| compound | system | functional | remark | result |
|---|---|---|---|---|
| EtCOOH adsorbed on fluorinated α-Al2O3(0001), with 15.3 bridging F per nm² | coverage 0.73 per nm², intact | r2SCAN+rVV10 | - | deformation energy of the surface 0.01 eV; deformation energy of the adsorbate 0.00 eV; interaction energy of the deformed adsorbate and surface -0.38 eV; nonlocal dispersion term of the adsorption energy -0.25 eV |
| iPrOH adsorbed on TiN(111), with a full layer of NH in the places of the next N | coverage 1.08 per nm², intact | r2SCAN+rVV10 | an idealized termination | deformation energy of the surface 0.06 eV; deformation energy of the adsorbate 0.01 eV; interaction energy of the deformed adsorbate and surface -0.60 eV; nonlocal dispersion term of the adsorption energy -0.29 eV |
| WCl5(ads) on bare monoclinic-phase ZrO2(-111) | coverage 0.75 per nm², intact | r2SCAN+rVV10 | at best metastable, as a reacted form is lower in r2SCAN+rVV10 | deformation energy of the surface 1.96 eV; deformation energy of the adsorbate 1.62 eV; interaction energy of the deformed adsorbate and surface -7.26 eV; nonlocal dispersion term of the adsorption energy -0.66 eV; zero-point energy change on adsorption 0.03 eV; highest harmonic wavenumber of the adsorbate 387 cm-1 |
| COS adsorbed on bare Si(100), with buckled dimers (p(2×2)) | coverage 0.85 per nm², intact | r2SCAN+rVV10 | partly dissociated, with a bond stretched by over 18% | deformation energy of the surface 0.35 eV; deformation energy of the adsorbate 2.81 eV; interaction energy of the deformed adsorbate and surface -5.03 eV; nonlocal dispersion term of the adsorption energy -0.17 eV; zero-point energy change on adsorption 0.01 eV; highest harmonic wavenumber of the adsorbate 1777 cm-1 |
| C5Me5H adsorbed on bare Cu(111) | coverage 1.14 per nm², intact | r2SCAN+rVV10 | - | deformation energy of the surface 0.02 eV; deformation energy of the adsorbate 0.07 eV; interaction energy of the deformed adsorbate and surface -1.26 eV; nonlocal dispersion term of the adsorption energy -0.77 eV |
| Si2Cl6 on amorphous SiO2 with 4.1 Si-CH3 groups/nm² | coverage 0.69 per nm², intact | r2SCAN+rVV10 | one small patch, and a learned potential made the glass | deformation energy of the surface 0.00 eV; deformation energy of the adsorbate 0.01 eV; interaction energy of the deformed adsorbate and surface -0.51 eV; nonlocal dispersion term of the adsorption energy -0.39 eV |
| trisilylamine adsorbed on a free monolayer of MoS2 | coverage 0.72 per nm², intact | r2SCAN+rVV10 | - | deformation energy of the surface 0.00 eV; deformation energy of the adsorbate 0.05 eV; interaction energy of the deformed adsorbate and surface -0.50 eV; nonlocal dispersion term of the adsorption energy -0.38 eV |
| atomic F adsorbed on bare rutile TiO2(110) | coverage 0.87 per nm² | r2SCAN+rVV10 | a self-trapped state could be lower; the gap nearly closes, so it's sensitive to the cell and method | deformation energy of the surface 1.79 eV; interaction energy of the deformed adsorbate and surface -4.30 eV; nonlocal dispersion term of the adsorption energy -0.07 eV; zero-point energy change on adsorption 0.06 eV; highest harmonic wavenumber of the adsorbate 730 cm-1 |
| methyl alcohol adsorbed on a bare (110)-oriented RuAl substrate | coverage 1.00 per nm², intact | r2SCAN+rVV10 | - | deformation energy of the surface 0.04 eV; deformation energy of the adsorbate 0.01 eV; interaction energy of the deformed adsorbate and surface -0.87 eV; nonlocal dispersion term of the adsorption energy -0.20 eV; zero-point energy change on adsorption 0.05 eV; highest harmonic wavenumber of the adsorbate 3748 cm-1 |
| CH4 adsorbed on bare Ge(100), with buckled dimers (p(2×2)) | coverage 0.78 per nm², intact | r2SCAN+rVV10 | - | deformation energy of the surface 0.00 eV; deformation energy of the adsorbate 0.00 eV; interaction energy of the deformed adsorbate and surface -0.18 eV; nonlocal dispersion term of the adsorption energy -0.10 eV; zero-point energy change on adsorption 0.01 eV; highest harmonic wavenumber of the adsorbate 3133 cm-1 |
| AlMe2(OiPr) adsorbed on amorphous HfO2 with 6.7 OH per nm² | coverage 0.84 per nm², intact | r2SCAN+rVV10 | one small patch, and a learned potential made the glass | deformation energy of the surface 0.58 eV; deformation energy of the adsorbate 0.85 eV; interaction energy of the deformed adsorbate and surface -4.10 eV; nonlocal dispersion term of the adsorption energy -0.74 eV |
| C2H4 on a (2×2)-O overlayer at hcp hollows on Ru(0001), θ_O = 1/4 ML | coverage 0.99 per nm², intact | r2SCAN+rVV10 | - | deformation energy of the surface 0.20 eV; deformation energy of the adsorbate 0.44 eV; interaction energy of the deformed adsorbate and surface -1.97 eV; nonlocal dispersion term of the adsorption energy -0.34 eV; zero-point energy change on adsorption 0.06 eV; highest harmonic wavenumber of the adsorbate 3206 cm-1 |
| BuSH adsorbed on bare NiAl(110) | coverage 1.08 per nm², intact | r2SCAN+rVV10 | - | deformation energy of the surface 0.25 eV; deformation energy of the adsorbate 0.05 eV; interaction energy of the deformed adsorbate and surface -1.26 eV; nonlocal dispersion term of the adsorption energy -0.42 eV |
| Cl/β-Si3N4(0001) (bare surface) | coverage 0.67 per nm² | r2SCAN+rVV10 | the surface is metastable, as it has a lower form | deformation energy of the surface 1.07 eV; interaction energy of the deformed adsorbate and surface -4.38 eV; nonlocal dispersion term of the adsorption energy -0.12 eV; zero-point energy change on adsorption 0.04 eV; highest harmonic wavenumber of the adsorbate 628 cm-1 |
| clean c-TaN(100) substrate, distorted, after SiH3(NiPr2) adsorption | coverage 0.65 per nm², intact | r2SCAN+rVV10 | the thin slab distorts; the surface is metastable, as it has a lower form; at best metastable, as a reacted form is lower in r2SCAN+rVV10 | deformation energy of the surface 0.44 eV; deformation energy of the adsorbate 2.38 eV; interaction energy of the deformed adsorbate and surface -4.83 eV; nonlocal dispersion term of the adsorption energy -0.73 eV |
| acetylacetone (enol) adsorbed on bare monoclinic WO3(001) | coverage 0.92 per nm², intact | r2SCAN+rVV10 | - | deformation energy of the surface 0.30 eV; deformation energy of the adsorbate 0.12 eV; interaction energy of the deformed adsorbate and surface -1.84 eV; nonlocal dispersion term of the adsorption energy -0.46 eV |
| Hf(NMe2)4 adsorbed on Si0.5Ge0.5(100)-(2×1), with one Cl on each dimer atom | coverage 0.82 per nm², intact | r2SCAN+rVV10 | one random arrangement of the alloy; at best metastable, as a reacted form is lower in r2SCAN+rVV10 | deformation energy of the surface 1.88 eV; deformation energy of the adsorbate 1.60 eV; interaction energy of the deformed adsorbate and surface -4.16 eV; nonlocal dispersion term of the adsorption energy -0.96 eV |
| Si2H6 adsorbed on hydroxylated bixbyite Y2O3(111), with 3.1 bridging OH per nm² | coverage 0.52 per nm², intact | r2SCAN+rVV10 | - | deformation energy of the surface 0.81 eV; deformation energy of the adsorbate 2.39 eV; interaction energy of the deformed adsorbate and surface -4.39 eV; nonlocal dispersion term of the adsorption energy -0.36 eV |
| HNMe2 adsorbed on fluorinated β-Ga2O3(010), with 2.9 terminal F and 8.7 bridging F per nm² | coverage 0.73 per nm², intact | r2SCAN+rVV10 | the surface is metastable, as it has a lower form | deformation energy of the surface 0.74 eV; deformation energy of the adsorbate 0.09 eV; interaction energy of the deformed adsorbate and surface -3.14 eV; nonlocal dispersion term of the adsorption energy -0.28 eV |
| HF on the bare platinum (111) surface | coverage 0.94 per nm², intact | r2SCAN+rVV10 | - | deformation energy of the surface 0.00 eV; deformation energy of the adsorbate 0.01 eV; interaction energy of the deformed adsorbate and surface -0.25 eV; nonlocal dispersion term of the adsorption energy -0.09 eV; zero-point energy change on adsorption 0.01 eV; highest harmonic wavenumber of the adsorbate 3765 cm-1 |
| AlMe3 adsorbed on a free monolayer of MoSe2 | coverage 0.66 per nm², intact | r2SCAN+rVV10 | - | deformation energy of the surface 0.01 eV; deformation energy of the adsorbate 0.09 eV; interaction energy of the deformed adsorbate and surface -0.64 eV; nonlocal dispersion term of the adsorption energy -0.34 eV |
| B2H6 adsorbed on hydroxylated rutile SnO2(110), with 4.7 terminal OH and 4.7 bridging OH per nm² | coverage 0.78 per nm², intact | r2SCAN+rVV10 | - | deformation energy of the surface 0.01 eV; deformation energy of the adsorbate 0.00 eV; interaction energy of the deformed adsorbate and surface -0.31 eV; nonlocal dispersion term of the adsorption energy -0.17 eV |
| SiMe3(NMe2) adsorbed on hydroxylated wurtzite ZnO(10-10), with 3.0 terminal OH, 3.0 bridging OH and 3.0 H2O per nm² | coverage 0.75 per nm², intact | r2SCAN+rVV10 | - | deformation energy of the surface 0.06 eV; deformation energy of the adsorbate 0.02 eV; interaction energy of the deformed adsorbate and surface -0.85 eV; nonlocal dispersion term of the adsorption energy -0.40 eV |